Computed values

tungsten diphosphide (WP2) in Cmc21, (100) surface plane, outermost layer a half-occupied layer of WP2, subsurface WP2 / r2SCAN meta-GGA / workfunction: 4.17 eV
NaV3(PO4)3 in Ima2 / r2SCAN meta-GGA / E_f: -2.54 eV per atom
half-Heusler TaRuSb, antimony vacancy / r²SCAN with HSE06 band edges (remark: further charges may be stable) / E_ZPL (hole capture, initial charge 0): 0.77 eV / Franck–Condon relaxation energy on hole trapping by the 0 charge state: 0.12 eV / E_em (radiative h⁺ capture, initial charge 0): 0.66 eV / FWHM at room temperature of the luminescence from hole capture by a centre of charge 0: 0.18 eV
(100) arsenopyrite-type RuSbTe surface in P21/c, outermost layer Te, subsurface Ru, from the bulk band edges / r2SCAN meta-GGA / CBM depth below vacuum: 4.75 eV